{"formula": "RhSiTe", "sg": "No. 61", "xc": "hybrid DFT (HSE06)", "calculated bandgap [eV]": 0.65}
{"formula": "Ge3Si13", "sg": "No. 1", "xc": "hybrid DFT (HSE06)", "calculated smallest direct gap [eV]": 1.42}